First-principles data

Q: What does r2SCAN give for V_O near the a-ZrO2/a-Al2O3 interface (4.2 Å from interface 1 in a-ZrO2, coordinated by 3 Zr) (remark: one site in one model; shallow levels aren't counted; a nearby site is lower; a lower state of another sort isn't counted; a lower structure may be missing)?
A: The stable charge state at the VBM of amorphous ZrO2 is 2 e and the charge state of lowest formation energy at the conduction band minimum of amorphous ZrO2 is -1 e.